First-principles data

formula, symmetry, case, method, remark, result
Ru2Al3, I4/mmm, "Ni migration by the vacancy mechanism, on Ru's site, paired with a vacancy of Ru", DFT (r2SCAN), not checked against measurements; an upper bound; activation energies built on it missed their lab check, "in-plane migration barrier, (001) plane 3.33 eV; upper limit on the migration energy for diffusion in all three dimensions 6.19 eV; peak energy of the highest impurity–vacancy exchange step, measured from the most strongly bound impurity–vacancy pair 2.66 eV"
monoclinic ZrO₂, -, "defect pair of a titanium dopant on a zirconium site and an oxygen self-interstitial, charge -1, spin 1/2, about C1 symmetry, nucleus: O with 2 O at 2.04 to 2.34 Å and 3 Zr at 2.13 to 2.32 Å, part of the defect and with the most spin", hybrid DFT (HSE06), this charge is never the stable one, a_iso(¹⁷O) -58.5 MHz; anisotropic ¹⁷O hyperfine coupling constant b (A∥ = a + 2b) -95.4 MHz; nuclear quadrupole coupling constant of ¹⁷O -8.51 MHz; η 0.26; site spin magnetisation (Voronoi-cell integration) 0.591 electrons; PAW-sphere s spin population of the atom 0.011 electrons
"amorphous multicomponent oxide with In, Ga and Zn cations in a mole ratio of 4:1:1", -, "In atom (with a share of the trapped electrons; neighbours O at 2.11, 2.16, 2.36, 2.38 and 2.50 Å; nearest metal In at 2.90 Å; 2.1 Å from the defect) at an O vacancy (charge 0; the missing O was bonded to 3 In; nearest metals In at 1.7 Å, In at 2.1 Å, In at 2.5 Å, In at 3.1 Å and In at 3.1 Å)", DFT (r2SCAN), "such values missed their lab check, which had only other elements; a learned potential made the glass; it may ionize in a larger cell", C_Q (e²qQ/h) of ¹¹⁵In 228 MHz; quadrupole asymmetry parameter η 0.62
transition state in the aqueous oxidation of the Ge-H bond of GeH(SiH3)2-H (a cluster model of SiGe) by H2SO5, -, "3 further explicit waters, etchant at 1 mol/L, its parts already together, one-step oxidation; at this point: Ge-O forms, H-O forms, Ge-H breaks, O-O breaks and H transfer", ωB97M-V/SMD//B3LYP-D4, "probably too high, as this functional overestimates saddles with a long O-O bond", WBI of the Ge–H bond to the leaving group 0.69; central Ge atomic charge (IAO) 0.09 e; leaving-hydrogen IAO charge 0.01 e; Wiberg bond index of the forming Ge–O bond 0.11
Al₂SiO₅ in non-crystalline form, -, "reaction Al-O + HBr → Al-Br + H-O of one molecule with one Al-O bond, for one representative 1.81 Å Al–O bond, attacked Al coordinated by 4 O, leaving O by 3 Al, at 110° and 115° to the breaking bond", PBE0-D3(BJ) on r²SCAN+rVV10 geometries, a learned potential made the glass; the attacked bond doesn't fully break; the search may have missed a lower form, calculated Γ-point electronic gap of the cell in the reaction's final state 6.13 eV
"amorphous multicomponent oxide with In, Ga and Zn cations in a mole ratio of 1:3:2", -, "O atom (bonded to 2 Ga and 2 Zn at 1.89 to 2.32 Å), defect-free, melt-quenched sample 6", r²SCAN with semicore states, such values missed their lab check; a learned potential made the glass, C_Q (e²qQ/h) of ¹⁷O 3.22 MHz
Al₃InP₄, P-43m, "boron dopant on an aluminum site, alloy with ordered site occupancies, growth conditions best suited to forming the defect, μ_B − μ_B(elemental) = -0.26 eV, μ_Al − μ_Al(elemental) = -0.79 eV", r²SCAN with HSE06 band edges, not checked against measurements, defect formation energy at the valence band maximum (q = +2) 2.17 eV; defect formation energy at the valence band maximum (q = 0) 1.64 eV; ΔHf (EF = E_VBM + Eg/2) 1.64 eV
hydroxyl-covered monoclinic HfO₂(-111) with OH densities of 2.3 nm⁻² (terminal) and 2.3 nm⁻² (bridging), -, "C atom (in C10H24N3W; bonded to 3 H and N; one of 2 alike) of the adsorbed product of the step O-H* + W(NtBu)2(NMe2)2 → O-W(NtBu)2(NMe2)* + HNMe2, θ = 0.76 nm⁻²", r²SCAN+rVV10, the product may have lower forms, shortest C–H bond 1.09 Å; longest C-H bond distance 1.10 Å; d_C-N 1.49 Å; z coordinate relative to the highest non-hydrogen atom of the slab without adsorbate 1.2 Å
BN, -, "recoiling N atom, hexagonal BN structure, bonded to 3 B, 192-atom cell at 0 K, at r2SCAN+rVV10's lattice, kicked about 3° off [11-20], 33° from pointing at a bonded neighbour, on a line that passes 0.1 Å from the N atom 2.5 Å ahead, one trajectory after a recoil of 32.6 eV", r²SCAN molecular dynamics, -, PKA kinetic energy at t = 2.66 fs 23.75 eV; PKA kinetic energy at t = 3.76 fs 17.75 eV; PKA kinetic energy at t = 5.64 fs 12.89 eV; PKA kinetic energy at t = 7.93 fs 8.43 eV; PKA kinetic energy at t = 11.66 fs 3.10 eV; PKA kinetic energy at t = 17.36 fs 1.71 eV
HfS2 (P-3m1) with Br on 5.56% of the S sites (1.7×10²¹ cm⁻³), -, "bulk layered crystal, periodic array of neutral dopants, at the undoped r2SCAN+rVV10 lattice, no spin-orbit coupling", HSE06 on r²SCAN+rVV10 geometries, not checked against measurements, Fermi level relative to the conduction band minimum in the rigid-band model of the undoped host with the same number of electrons 0.187 eV; D(EF) for rigid bands of the pure host at matched electron density 1.5e+22 per eV per cm³
"amorphous multicomponent oxide with In, Ga and Zn cations in a mole ratio of 3:1:1", -, "Ga atom (bonded to 5 O; 3.36 Å from the defect) at an O vacancy holding one H (charge +1; as H on metal; the missing O was bonded to 3 In; nearest metals In at 2.0 Å, In at 2.1 Å, In at 2.3 Å, Zn at 2.8 Å and Ga at 3.3 Å)", DFT (r2SCAN), "not checked against measurements; a learned potential made the glass; includes a lasting rearrangement of the glass; without the cell's charged background, about 0.2 eV higher per unit of positive charge; with the core hole its sign may differ", initial-state ΔBE(Ga 1s) vs. the Ga mean in the defect-free film 0.03 eV; initial-state Ga 1s core-level binding energy shift relative to the same atom in the defect-free structure -0.06 eV
the second transition state in the aqueous oxidation of the Si-Si bond of Si(OH)3-SiH2BH3⁻ (a cluster model of boron-doped silicon) by HO2⁻, -, "3 further explicit waters, etchant at 1 mol/L, multistep oxidation; at this point: Si-O forms, Si-Si breaks, O-O breaks and H transfer", B3LYP-D4/C-PCM, continuum solvation is poor at so high a charge, r(Si–Si_leaving) 2.447 Å; magnitude of the imaginary wavenumber 474 cm^-1